| Compound | Symmetry | Case | Method | Remark | Result |
|---|---|---|---|---|---|
| clean Rh(111) | - | C atom (bonded to F and 2 C, and to Rh of the surface; one of 2 alike) of intact adsorbed hexafluorobutadiene, surface coverage 1.01 nm⁻² | RPBE ΔSCF on r²SCAN+rVV10 geometries | its lab check passed, but had no case like this | C 1s binding energy (referenced to the Fermi level, calibrated to one measured line) 285.33 eV |
| unsupported 6-cation-layer (001) slab cleaved from ferroelectric o-HfO₂ (Pca21) | - | bulk polarization along c, 1×2 supercell, OH⁻ on the positive termination and H⁺ on the negative one, each at a coverage of 2 per 52 Å² cell | r²SCAN+rVV10 | not checked against measurements; rough, as the bare film leaves this phase | energy of reaction of the pristine film with H₂O, per charge pair formed on its faces (negative if exothermic) -1.352 eV |
| gaseous IrH(acac)I | - | acac: acetylacetonate | ωB97X-D3(BJ) | - | dipole moment μ 6.79 D |
| diffusion of the interstitial O along the Σ3 (111)[1-10] symmetric tilt grain boundary in CsCl-type NiAl | - | - | DFT (PBEsol) | not checked against measurements | barrier height for diffusive migration along [11̄0] 1.01 eV; barrier height for diffusive migration along [112̄] 1.01 eV; migration barrier along the easiest direction, referenced to bulk 0.85 eV; migration barrier in the easiest direction minus the bulk's, plus the segregation energy -0.47 eV |
| HfMoGe | Pnma | r2SCAN-relaxed structure, b < a < c | DFT (r2SCAN) | - | ballistic conductance per unit area across the (001) plane 0.351 ×10¹⁵ S/m²; ballistic conductance per unit area across the (100) plane 0.340 ×10¹⁵ S/m²; ballistic conductance per unit area across the (010) plane 0.287 ×10¹⁵ S/m²; ballistic conductance per unit area across the (110) plane 0.305 ×10¹⁵ S/m²; ballistic conductance per unit area across the (101) plane 0.338 ×10¹⁵ S/m²; ballistic conductance per unit area across the (011) plane 0.293 ×10¹⁵ S/m² |
| reaction 1/2 TiSi2(s) + SiH2I2(g) → 2 Si(s) + 1/2 TiI4(g) + H2(g) | - | - | optB88-vdW//rev-vdW-DF2 | this method missed its lab check, putting depositions too far uphill | ΔEel for the reaction -0.55 eV; reaction free energy at 200 °C with each gas at 1 bar -0.74 eV; reaction free energy at 300 °C with each gas at 1 bar -0.78 eV; reaction free energy at 400 °C with each gas at 1 bar -0.82 eV |
| aqueous cleavage of the Si-Si bond of Si(OH)-Si under the dimer of a nine-atom cage cut from Si(100) and capped with H (a cluster model of silicon) by water | - | model with 3 extra explicit waters, reacting directly in pure water without forming an adduct | ωB97M-V/C-PCM//B3LYP-D4 | this method missed its lab check; the change with temperature is unreliable | log10 of the Eyring rate constant per bond (s⁻¹) in pure water at 80 °C -3.4; log10 of the Eyring rate constant per bond (s⁻¹) in pure water at 160 °C -2.1 |
| Ge–H bond rupture in aqueous medium with F⁻ as the etching species (SiGe represented by the cluster Ge(SiH₃)(OH)₂–H) | - | explicit solvation by 3 further H2O, 1 mol dm⁻³ etchant, by an associative mechanism | ωB97M-V/C-PCM//B3LYP-D4 | this method missed its lab check | ΔGRC relative to isolated reactants (T = 25 °C) 19.0 kJ mol⁻¹; free energy of the Ge–F bond-forming transition state TS1 relative to the isolated reactants at 25 °C 37.2 kJ mol⁻¹; Gibbs free energy at 25 °C of adduct intermediate Int1 referenced to the infinitely separated reactants 26.3 kJ mol⁻¹; ΔG of the second intermediate vs. separated reactants (bond broken, new group bound to the center, 25 °C) 122.2 kJ mol⁻¹; product-complex free energy at 25 °C, referenced to the free reactants -7.7 kJ mol⁻¹ |
| clean Ru(0001) | - | reaction [C4H9N]H* + HfCp(NMe2)3 → [C4H9N]Hf(C5H5)(NMe2)2* + HNMe2 (HfCp(NMe2)3 = (cyclopentadienyl)tris(dimethylamido)hafnium) at a full inhibitor layer of butylamine (bound by BuNH2 → C4H10N* + ½ H2; 2.5 per nm²), 1.57 nm² periodic slab, gas held at 10 Pa | transition-state theory on optB88-vdW//r²SCAN+rVV10 | not checked against measurements; an unconfirmed saddle; the separated products may be too high; with estimated vibrations | lg(r_net / s⁻¹) per site, competing pathways excluded, T = 150 °C -9.7; lg(r_net / s⁻¹) per site, competing pathways excluded, T = 250 °C -9.2; lg(r_net / s⁻¹) per site, competing pathways excluded, T = 350 °C -8.8 |
| Zr₂Si | I4/mcm | zirconium–silicon divacancy | RPBE + transition-state theory with r²SCAN vibrations | the same calculation in r2SCAN missed its lab check on diffusion in compounds; its lowest form is 2 × Si vacancy plus Si on Zr's site; a lower path may exist | base-10 logarithm of the point-defect diffusivity (cm²/s) at 300 °C for migration within the basal plane -15.2 |
| 8-formula-unit cell of brookite TiO₂ with 3 Si substituted for Ti | - | one special quasirandom structure, stress-free | HSE06 on r²SCAN+rVV10 geometries | the same calculation in r2SCAN+rVV10 missed its lab check; these methods wrongly put other TiO2 phases below rutile; the brookite cell's phonons weren't tested | total-energy difference (this phase minus rutile) 0.8 meV per formula unit |
| bcc Mo Σ11 (332)[11̄0] symmetric tilt grain boundary containing Re | - | 0.93 nm² per solute atom | RPBE | only its sign in r2SCAN was checked against measurements | Rice-Wang ΔW_sep per solute, most favorable free-surface site on either side of the fracture (< 0 embrittling) 0.37 eV |
| the gas-phase dissociative ionization e⁻ + RuOF3 → RuF3⁺ + O + 2 e⁻ | - | - | B2GP-PLYP-D3(BJ)//ωB97X-D3(BJ) | not checked against measurements; a ground state's spin is unsure | minimum energy thermochemically required for the reaction at 0 K 14.85 eV |
| perovskite SrHfO₃ with 1 Mg and 2 Nb both substituting for Hf per 8 formula units | - | lowest arrangement found, stress-free, space group P-1, pseudocubic axes a ≤ b ≤ c, single domain at 0 K and fixed strain | DFT (PBEsol) | not checked against measurements | differential permittivity along a averaged over fields from −1 to +1 MV/cm 40.3; a-axis polarisation induced by a field of 1 MV/cm 3.48 μC/cm²; energy storage density (ESD) for a field of 1 MV/cm parallel to a 1.73 J/cm³ |
| Ge–H bond rupture in aqueous medium with F⁻ as the etching species (SiGe represented by the cluster Ge(SiH₃)F₂–H) | - | associative alternative to the lowest reaction path identified, at 1 M etchant with 3 more explicit waters | DLPNO-CCSD(T)/CBS//B3LYP-D4 plus ωB97M-V/SMD solvation | this method missed its lab check; rough, as a constrained structure stands in for a saddle; ωB97M-V's barriers for Ge and SiGe are far above those from measured etch rates | Δ‡G at 25 °C (greatest increase from the reactants or any preceding local minimum) 176.3 kJ mol⁻¹ |
| the gas-phase ion-pair formation e⁻ + GaMe3(PH3) → GaMe3⁻ + PH3⁺ + e⁻ | - | - | CCSD(T)//ωB97X-D3(BJ) | not checked against measurements | minimum energy thermochemically required for the reaction at 0 K 10.22 eV |
| C | Fd3̄m | Al on a lattice site, charge 0, spin 1/2, about C3v symmetry, nucleus: C with 3 C at 1.50 to 1.52 Å and 1 Al at 1.77 Å, 2.92 Å from the atom with the most spin, mean of 3 alike | r²SCAN on HSE06 geometries | in a test radical the isotropic part was over 25% off the all-electron value | isotropic ¹³C hyperfine coupling constant 3.25 MHz; dipolar ¹³C hyperfine coupling constant T (A∥ = a_iso + 2T) 4.24 MHz |
| amorphous In2O3 | - | In atom (bonded to 5 O at 2.08 to 2.24 Å) (the lower in coupling of 2 such), defect-free, quenched sample 3 | r²SCAN with semicore states | such values missed their lab check, which had only other elements; a learned potential made the glass | C_Q(¹¹⁵In) 105 MHz |
| Mo(NH₂)Br₃* → Mo(NH)Br₃* + H* on the Mo/N-terminated β-Mo₂N(001) surface | - | - | harmonic transition-state theory on optB88-vdW//rev-vdW-DF2 | the same calculation in rev-vdW-DF2 missed its lab check on barriers | log10 k_fwd (s⁻¹) at 200 °C 1.4; log10 k_fwd (s⁻¹) at 300 °C 3.5; log10 k_fwd (s⁻¹) at 400 °C 5.0 |
| aqueous W-O scission with OH⁻ as the etching species (WO₂(OH)-OWO₂OH cluster for WO₃) | - | 2 additional explicit water molecules, 1 M etchant, hydrolysis | r²SCAN-D4/SMD//B3LYP-D4 | this method missed its lab check; the metal has fewer neighbors than in many solids, so may react far more easily than its film; the metal may hold too few waters; ωB97M-V's barriers on metals are below measured ones; forms with a further bridge, which can be much lower, were left out | Δ‡G at 25 °C (greatest increase from the reactants or any preceding local minimum) 19.1 kJ mol⁻¹; log10 of the Eyring rate constant per bond (s⁻¹) at 25 °C and 1 M etchant 9.4 |
| freestanding (100)-oriented monoclinic ZrO₂ (P21/c) thin film with a thickness of 6 cation layers | - | each face with 1 O exchanged for NH per 28 Å² | r²SCAN on r²SCAN+rVV10 geometries | not checked against measurements | surface energy σ (mean of both faces, relative to the crystal and free NH3 and H2O at 0 K) 2.4 J/m²; E_rel w.r.t. bulk monoclinic P21/c, NH₃(g) and H₂O(g) at 0 K 702.3 meV per cation; ΔE_rxn of the bare slab with NH₃, evolving H₂O, per O exchanged for NH (negative if exothermic) 1.222 eV |
| antipolar orthorhombic ZrO₂ (Pbca) with 6.25 cat.% Gd, 3.12 cat.% Ti and charge-compensating oxygen vacancies (1.56% of O sites) | - | zero stress, one Zr₂₉Gd₂TiO₆₃ special quasirandom structure (SQS) | r²SCAN+rVV10 | not checked against measurements | ΔE relative to the polar Pca2_1 phase -12.7 meV per formula unit |
| gas-phase reaction TeH(OMe) → TeH + OMe | - | - | a collision-limit estimate on PBE0-D3(BJ) | not checked against measurements; spin-orbit coupling is treated only roughly | upper-limit estimate of log10(k∞ / s⁻¹) at T = 200 °C -3.5; upper-limit estimate of log10(k∞ / s⁻¹) at T = 300 °C 0.1; upper-limit estimate of log10(k∞ / s⁻¹) at T = 400 °C 2.6 |
| pristine (100) surface of TiN | - | reaction [C6H13S]* + MoO2Cl2 → Cl* + [C6H13S]MoO2Cl at a full inhibitor layer of hexanethiol (bound by HexSH → C6H13S* + ½ H2; 5.6 per nm²), less one molecule per cell,, 1.78 nm² periodic slab, gas held at 10 Pa | transition-state theory on rev-vdW-DF2//r²SCAN+rVV10 | not checked against measurements; a lower path may exist; from a constrained structure, not a true saddle; its electronic state is in doubt; the top may be a constrained point on the way into the layer; with estimated vibrations | Arrhenius activation energy at 400 °C, relative to the adsorbed state 2.75 eV; log10 of the rate constant from the adsorbed state in s⁻¹ at 400 °C -5.8; log10(k_−1/s⁻¹) for the reverse step at 400 °C 10.0; log10 of the reactive sticking probability at 400 °C -5.3 |